clean rutile GeO<sub>2</sub> (110) surface, ordered monolayer of the thiol C8H18S (R-SH → RS* + H*, R = octyl, H* on a surface anion), 2.8 molecules per nm², 1 per cell / BEEF-vdW on rev-vdW-DF2 geometries (remark: this kind of calculation missed its lab check; sensitive to the slab's thickness; such changes were mostly too negative) / work function change upon coating (vacuum level shift, no band bending) -1.73 eV
the gas-phase oxidative addition IrCl(CO)3 + SiH2Cl2 → IrH(SiHCl2)Cl(CO)3 / ωB97X-D3(BJ) / net charge on the Ir atom in reactant 1 by Hirshfeld partitioning 0.00 e / d(Si–H) of the reacting bond in the second reactant 1.47 Å / second-reactant Mayer bond order for the Si–H bond that undergoes reaction 0.94 / Hirshfeld charge on Si in the second reactant 0.35 e
the aqueous cleavage of the Si-Ge bond of SiH2(GeH3)-GeH3 (a cluster model of SiGe) by water, no further explicit waters, etchant at 1 mol/L, direct path with no adduct / r2SCAN-D4/SMD//B3LYP-D4 (remark: this method missed its lab check) / G<sub>rel</sub> of the reactant complex (RC) at 25 °C, with the infinitely separated reactants set to zero 11.5 kJ mol⁻¹ / Gibbs energy of activation Δ‡G at 25 °C referenced to the separated reactants (Si–O bond making, Si–Ge bond breaking, hydrogen transfer) 160.3 kJ mol⁻¹ / ΔG(separated reactants → product complex) at 25 °C -30.2 kJ mol⁻¹
CaMgSi<sub>2</sub>O<sub>6</sub> with an amorphous structure, reaction Mg-O + NH3 → Mg-NH2 + H-O of one molecule with one Mg-O bond, mean over 3 typical bonds / rev-vdW-DF2 on r2SCAN+rVV10 geometries (remark: barely checked against measurements; a learned potential made the glass; probably about 0.2 eV too low, to judge by coupled cluster on molecules; the search is unsure in glasses with a metal; many such bonds gave no path; at some sites the attacked bond doesn't fully break; at some sites the product is barely a minimum) / reaction barrier measured from the free molecule and the empty glass 1.88 eV
α-cristobalite SiO<sub>2</sub> (101) with silanol number α<sub>OH</sub> = 4.9 nm⁻² (single silanols), In atom (in CH5InN; bonded to N and C, and to 2 O of the surface) of the adsorbed product of the step O-InMe2* + NH3 → O-InMe(NH2)* + CH4 (earlier: InMe3 binds at O-H and loses Me as CH4), coverage 0.61 per nm² / r2SCAN on r2SCAN+rVV10 geometries (remark: the product may have lower forms) / ground-state Bader charge of In 1.56 e / Q<sub>Bader</sub> of In (final state, incl. core-hole charge) 1.99 e / gain in QTAIM electron population of the adsorbate due to the core hole (exaggerates the charge transfer) 0.23
platinum dialuminide (space group Fm-3m, #225), vacancy-mediated Cu diffusion, on Al's site, paired with a vacancy of Al / r²SCAN (remark: not checked against measurements; activation energies built on it missed their lab check) / migration barrier in all three dimensions 0.94 eV / highest transition-state energy among the impurity hops, referenced to the ground-state impurity–vacancy complex 0.68 eV
C_Si near the 4H-SiC(11-20)/SiO<sub>2</sub> interface, 2.0 Å into the amorphous SiO2 from interface 2, at a site bonded to 1 C + 3 O, Fermi level at the VBM of 4H-SiC, against graphite and Si / HSE (remark: one site in one model; includes a wider rearrangement of the stack; its depth differs with its charge; not checked against measurements) / formation energy, charge state +2 5.66 eV
amorphous In-Zn-O with In:Zn = 5:1, In atom (bonded to 6 O; to 5 O without the defect; 2.80 Å from the defect) at interstitial H (charge +1; as a hydroxyl; nearest metals Zn at 2.5 Å, Zn at 2.5 Å, In at 2.7 Å, In at 2.7 Å and In at 2.8 Å) / r²SCAN (remark: such values missed their lab check, which had only other elements; a learned potential made the glass) / ¹¹⁵In NQCC (C_Q) 178 MHz / EFG asymmetry parameter η 0.82
quicklime (space group Fm-3m, #225), in tension along [111], other stresses relaxed / r²SCAN / true stress at 15% tensile strain 30.3 GPa / true stress at 17.5% tensile strain 34.9 GPa
As<sub>2</sub>Se<sub>3</sub> with an amorphous structure, reaction Se-Se + HF → Se-F + H-Se of one molecule with one Se-Se bond, at one 2.35 Å bond picked for a low transition state, for a low product and as typical, with the attacked Se bonded to 1 Se and 1 As, and the leaving Se to 1 Se and 1 As at an angle of 101° to the bond / PBE0-D3(BJ) on r2SCAN+rVV10 geometries (remark: a learned potential made the glass; the attacked bond doesn't fully break) / theoretical HOMO–LUMO gap of the product cell at Γ 2.41 eV
(0001)-oriented α-Al<sub>2</sub>O<sub>3</sub> with a hydroxylated surface (15.3 bridging OH sites/nm²), band of the twist of CH2 bonded to two C (the lower in wavenumber of 2 such; one mode per cell) at the reacting site after the step Ru(chd)(CO)3 → Ru(chd)(CO)2* + CO (chd = 1,3-cyclohexadiene), 1.4 nm² cell / GGA-PBEsol (remark: such values missed their lab check in r2SCAN+rVV10; the product may have lower forms) / harmonic normal-mode frequency 1157 1/cm
NbOI<sub>2</sub> monolayer (NbOI<sub>2</sub> structure type), at -1% biaxial strain, relaxed from a polar start / r²SCAN (remark: not checked against measurements) / VBM energy with the top-side vacuum level set to zero -5.532 eV / conduction band minimum relative to the top vacuum level -4.424 eV
monoclinic hafnia, Mg–S defect pair (MgHf–SO), charge +1, spin 1/2, on the O site with 3 Hf at a mean 2.08 Å, about C1 symmetry, nucleus: O with 1 S at 1.61 Å, 2 Hf at 2.15 to 2.31 Å and 1 Mg at 2.47 Å, 1.61 Å from the atom with the most spin / r2SCAN on HSE06 geometries (remark: this charge is never the stable one) / ¹⁷O quadrupolar coupling constant C<sub>Q</sub> -8.84 MHz / spin-up minus spin-down electron count in the atom's Voronoi cell 0.113 electrons
uncoated TiC(100) substrate, ordered monolayer of the amine C8H19N (R-NH2 → RNH2*, R = octyl), 5.36 molecules per nm², 1 per cell / rev-vdW-DF2 (remark: not checked against measurements) / grafting energy per molecule from the vapour onto the ungrafted surface (favourable when negative) -1.37 eV / ΔE<sub>rxn</sub> per unit area (vs uncoated surface + gas, negative if exothermic) -7.3 eV/nm² / substrate work function before coating 4.69 eV
HfN (space group Fm-3m), I trapped at a vacancy of N, I next to 6 Hf and 12 N / r²SCAN / shortest iodine-hafnium distance 2.59 Å / shortest iodine-nitrogen distance 3.21 Å / I offset from the closest perfect-lattice N position (a vacancy) 0.00 Å
amorphous In-Ga-Zn oxide (In:Ga:Zn = 2:3:1), O atom (bonded to 2 Ga; to 2 Ga and 1 Zn without the defect; 3.49 Å from the defect) at interstitial H (charge -1; as H on metal; nearest metals Ga at 1.7 Å, Zn at 1.7 Å, Ga at 2.5 Å, In at 3.5 Å and In at 3.6 Å) / LAK on r2SCAN geometries (remark: such values missed their lab check; a learned potential made the glass; usually not the lowest form at this charge; includes a lasting rearrangement of the glass) / electric quadrupole coupling constant C_Q of the O-17 nucleus -5.89 MHz
F-terminated bixbyite In<sub>2</sub>O<sub>3</sub>(111) (3.4 F nm⁻²), ligand transfer F* + AlCl(CH3)2 → CH3* + AlFCl(CH3), which hands CH3 to a top In atom (originally bonded to 3 O and 3 F; already with 2 CH3 in place of as many F; already 2.7 Å from its original site), 1.78 nm² cell / ωB97M-V//r2SCAN+rVV10 (remark: r2SCAN+rVV10 missed its lab check on barriers; other bonds change too; the barrier may be largely the molecule's release from another site; the reagent may bind far more strongly at the surface's O) / highest overall barrier between any state and a later state, with the desorption step counted 2.38 eV
aqueous conversion of [Hf(C6H6NO6)(OH)(H2O)3] (dodecahedral, singlet, ligand bound by 1 amine N and 3 carboxyl O) to [Hf(C6H6NO6)(OH)(H2O)2] (capped octahedral, singlet, ligand bound by 1 amine N and 3 carboxyl O), balanced by liquid water; ligand, in any protonation state: nitrilotriacetate / PBE0-D3(BJ)/SMD//B3LYP-D4 with no outer waters (remark: not checked against measurements) / standard-state Gibbs free energy change (25 °C) -10.8 kJ mol⁻¹
dissociation of adsorbed Si<sub>2</sub>H<sub>6</sub> into 2 adsorbed SiH<sub>3</sub> on Ir(111) at an acac precoverage of 3.1 nm⁻², 1.61 nm² cell, acac: acetylacetonate / harmonic transition-state theory on RPBE//rev-vdW-DF2 (remark: the layer has a lower arrangement that the search missed; the layer rearranges into a higher form than its reference, and a lower one may exist; the search may have missed a lower arrangement of the layer; the path may rise further; any barrier to entering the layer is left out; only an estimate, as no saddle converged) / log10 of the probability of reaction per impinging gas molecule at 300 °C, provided the layer does not block it -20.1
Si<sub>0.5</sub>Ge<sub>0.5</sub>(100)-(2×1) with one H on each dimer atom, then O added at 19.6 per nm², recoil ejection of H from the surface, kick along the outward normal to the H atom, which has 1 H-O bond to the surface and lies 0.63 Å below the highest atom, 1.22 nm² cell at 0 K, one trajectory after a recoil of 5.672 eV / r2SCAN molecular dynamics / backward pull on the H atom 1.78 fs into the trajectory 6.00 eV/Å / backward pull on the H atom 4.49 fs into the trajectory 2.36 eV/Å / backward pull on the H atom 9.72 fs into the trajectory 0.48 eV/Å / backward pull on the H atom 16.61 fs into the trajectory 0.09 eV/Å
silicon, Au–Mn defect pair (Au<sub>Si</sub>–Mn<sub>i</sub>), charge -1, spin 5/2, about C3v symmetry, nucleus: Au with 4 Si at 2.33 to 2.43 Å and 1 Mn at 2.52 Å, part of the defect, 2.52 Å from the atom with the most spin / HSE (remark: transition-metal guests' couplings missed their lab check; sensitive to the k-mesh) / ¹⁹⁷Au isotropic hyperfine coupling constant -0.25 MHz / gold-197 anisotropic hf parameter b (A∥ = a + 2b) -0.76 MHz
Ta-for-Mo substitution in amorphous Mo<sub>2</sub>C, mean over sites / RPBE on r2SCAN geometries (remark: not checked against measurements; a learned potential made the glass; sites were chosen for an easy hop of the host's atom) / binding energy to a neighboring Mo vacancy (positive = attractive) 0.07 eV / E<sub>m</sub> (hop into adjacent Mo vacancy) 0.86 eV / vacancy-assisted diffusion activation energy measured from the Mo self-diffusion value (difference of migration barriers, less the binding to the vacancy) -0.19 eV
aqueous cleavage of the Si-C bond of Si(OH)2F-CH2SiH3 (a cluster model of SiC or SiCO) by water (helped by ethylenediamine), 3 further explicit waters, etchant at 1 mol/L, an alternative to the lowest path found, associative path / r2SCAN-D4/SMD//B3LYP-D4 (remark: this method missed its lab check) / Gibbs free energy barrier at 25 °C (largest rise from the reactants or any preceding minimum) 115.4 kJ mol⁻¹
MoC (space group P-6m2), dissolved Os, rich limits set by the pure elements or spontaneous vacancies, ignoring other compounds / RPBE on r2SCAN geometries (remark: the same calculation in r2SCAN missed its lab check) / equilibrium activation energy for diffusion by the Mo vacancy mechanism, relative to its most stable site (Mo-rich limit) 8.59 eV / Q (V_Mo mechanism, equilibrium, C-rich, from the most stable site) 8.23 eV
HfSiO4 (space group I41/amd), Y on Hf's site next to a vacancy of O, charge 0, spin 1/2, about Cs symmetry, nucleus: O with 1 Si at 1.63 Å and 2 Hf at 2.11 to 2.31 Å, 3.29 Å from the atom with the most spin, mean of 2 alike / r2SCAN on HSE06 geometries (remark: this charge is never the stable one) / spin-up minus spin-down electron count in the atom's Voronoi cell 0.019 electrons
aluminum arsenide, As-site B (BAs), neutral, 2 unpaired electrons / r²SCAN (remark: rough, as its electronic state depends on the k-points; sensitive to a small gap between the defect's levels) / on-site spring constant k<sub>min</sub> of boron in the most compliant direction 6.4 eV/Å² / on-site IFC of B (intermediate axis) 6.4 eV/Å² / B self-force constant along the stiffest principal axis 12.3 eV/Å²
molybdenum (space group Im-3m, #229), ordered alloy with tin at a site fraction x = 1/16 on the molybdenum sublattice, neutral Mo15Sn cell of symmetry Pm-3m, in tension along [100], other stresses relaxed / RPBE / true stress at 1% tensile strain 2.85 GPa / true stress at 2.5% tensile strain 6.82 GPa / true stress at 5% tensile strain 12.5 GPa / true stress at 7.5% tensile strain 17.0 GPa / true stress at 10% tensile strain 19.7 GPa / true stress at 12.5% tensile strain 20.6 GPa
amorphous InGaZnO_x (In/Ga/Zn molar ratio 1/2/1), O atom (bonded to 2 Ga and 1 Zn; 2.74 Å from the defect) at an O vacancy holding one H (charge +1; as H on metal; the missing O was bonded to 1 In and 2 Ga; nearest metals Ga at 1.7 Å, In at 2.7 Å, Ga at 2.9 Å, Ga at 3.0 Å and Zn at 3.1 Å) / r²SCAN (remark: not checked against measurements; a learned potential made the glass; without the cell's charged background, about 0.2 eV higher per unit of positive charge; with the core hole its sign may differ) / initial-state O 1s binding energy relative to the average for oxygen in the defect-free film -0.06 eV / ΔE<sub>B</sub>(O 1s, initial state) with respect to the same site in the defect-free cell -0.03 eV
elementary step WOCl<sub>4</sub>* → WCl<sub>4</sub>* + O* on the Si termination of tetragonal WSi<sub>2</sub>(112) at 7.2 nm⁻² H precoverage, 1.24 nm² cell / r2SCAN+rVV10//rev-vdW-DF2 (remark: the same calculation in rev-vdW-DF2 missed its lab check on clean surfaces' barriers; the layer rearranges into a higher form than its reference, and a lower one may exist; any barrier to entering the layer is left out; DFT didn't follow the whole path) / apparent activation barrier, referenced to the gas-phase reactant -0.58 eV
amorphous InGaZnO_x (In/Ga/Zn molar ratio 1/4/1), In atom (bonded to 5 O; 3.82 Å from the defect) at an O vacancy (charge +2; the missing O was bonded to 3 Ga; nearest metals Ga at 1.7 Å, Ga at 2.3 Å, Ga at 2.3 Å, Ga at 3.4 Å and Ga at 3.6 Å) / LAK on r2SCAN geometries (remark: such values missed their lab check, which had only other elements; a learned potential made the glass) / ¹¹⁵In NQCC (C_Q) -346 MHz
amorphous Ga-Zn-O with Ga:Zn = 1:2, Ga atom (bonded to 4 O; 2.61 Å from the defect) at interstitial H (charge -1; as a hydroxyl; nearest metals Ga at 2.3 Å, Zn at 2.4 Å, Ga at 2.6 Å, Ga at 2.7 Å and Zn at 2.8 Å) / LAK on r2SCAN geometries (remark: such values missed their lab check; a learned potential made the glass; it may ionize in a larger cell; metals trap two of the electrons, and in HSE06 such forms are almost never as stable as charge +1) / C_Q (e²qQ/h) of ⁷¹Ga 22.8 MHz
CH<sub>3</sub>CH<sub>2</sub>OH* → CH<sub>3</sub>CHOH* + H* step on ruthenium(0001) carrying 1.9 preadsorbed 1,3-cyclohexadiene (chd) molecules per nm², 1.59 nm² cell, chd: 1,3-cyclohexadiene / rev-vdW-DF2 (remark: this method missed its lab check on clean surfaces' barriers; any barrier to entering the layer is left out) / apparent activation barrier, referenced to the gas-phase reactant 0.05 eV